trigonal Ta$_4$Ba$_5$O$_{15}$ [P$\bar{3}$m1], CB electrons by HSE06 with spin–orbit coupling -> absolute Seebeck coefficient S(T = 900 K) at doping level N = 1e+18 cm⁻³ -705 μV K⁻¹, absolute Seebeck coefficient S(T = 900 K) at doping level N = 1e+19 cm⁻³ -507 μV K⁻¹, absolute Seebeck coefficient S(T = 900 K) at doping level N = 1e+20 cm⁻³ -314 μV K⁻¹, absolute Seebeck coefficient S(T = 900 K) at doping level N = 1e+21 cm⁻³ -150 μV K⁻¹
MgIn2S4 [Fd-3m] by r²SCAN -> phonon contribution to the Helmholtz free energy (T = 50 K) 38 meV atom⁻¹, phonon contribution to the Helmholtz free energy (T = 100 K) 35 meV atom⁻¹, phonon contribution to the Helmholtz free energy (T = 200 K) 19 meV atom⁻¹, phonon contribution to the Helmholtz free energy (T = 298 K) -7 meV atom⁻¹, phonon contribution to the Helmholtz free energy (T = 600 K) -128 meV atom⁻¹, phonon contribution to the Helmholtz free energy (T = 1000 K) -348 meV atom⁻¹